The (100) facet of Pd5Ti2 (No. 15) was studied in r2SCAN meta-GGA, where its work function equals 4.22 eV.

Within r2SCAN meta-GGA, the (001) facet of barium monogermanide (No. 19) is found to have a surface energy of 0.50 J/m².

MoVCuO6 (No. 12) was studied in r2SCAN+U+rVV10, where its volume equals 11.4 Å³ per atom.

Na2NbO6As (No. 15) was studied in HSE06 hybrid DFT, where its calculated band gap equals 5.00 eV.

Ga3ZnHgAs3Se2 (No. 1) was studied in r2SCAN+rVV10, where its binding energy of a hydrogen-like donor equals 4.4 meV, its orbital radius of a hydrogen-like donor equals 118.6 Å and its static permittivity that screens a point charge equals 13.7.

Ta5Si4 (No. 14) was studied in r2SCAN meta-GGA, where its magnetic moment equals 0.00 μB per atom.

The (010) facet of Al7In3Sb10 (No. 8) was studied in r2SCAN+rVV10, where its surface energy equals 0.60 J/m².

Ga2Ac4PN5 (No. 15) was studied in r2SCAN+rVV10, where its formation energy equals -1.15 eV per atom.